Computed values

A sheet of NbMoS4 (#8) (2L) was studied in PBE+D3(BJ), where its vacuum work function equals 6.01 eV. The C_N defect (next to 1 Al and 4 Sc) in ScAl2N3 (#164) (1-in-18 replacement) was studied in HSE03, where its calculated widest gap in the density of states around E_F equals 2.491 eV, its calculated energy gap between occupied and unoccupied states equals 0.000 eV and its largest atomic spin magnetic moment equals 0.311 μ_B. A (001) film of dicopper antimonide (Cu2Sb) (approximately 12 Å thick, with Ge on the outermost Sb sites) was studied in DFT-PBE, where its average nearest-neighbor distance equals 2.562 angstrom, its geometric thickness (center to center of the outermost atoms) equals 9.483 angstrom and its substituent–host nearest-neighbor distance in the film equals 2.603 angstrom. Within DFT-PBE, a (1 0 0) slab of InGa2Al3Sb6 (#5) (thickness t = 6.7 Å) is found to have a calculated E_gap of 0.36 eV. Within DFT-PBE, the neutral O_i defect in NbMoN2 (#156) (32 atoms per supercell) is found to have a density of states within about 0.4 eV of the Fermi energy of 0.337 states/eV per atom. Within DFT-PBEsol, the neutral V_Ga defect (site 2 of 2) in Ga2InN3 (#156) (24 atoms per supercell) (remark: doubtful: the moment doesn't fit the electron count, so bands are partly filled on this k-mesh) is found to have a total magnetization of the cell of 2.818 μ_B and a largest atomic spin magnetic moment of 0.477 μ_B. Within DFT-PBEsol, the neutral V_Ti defect in TiPdSi2 (#31) (32-atom cell, chemical potentials of the pure elements) is found to have an E_f of 1.89 eV. N substituting for S in pyrite-type OsS2 (Pa-3) (1 in 32) was studied in MACE-MPA-0 (machine-learned potential), where its substitutional energy equals 3.07 eV.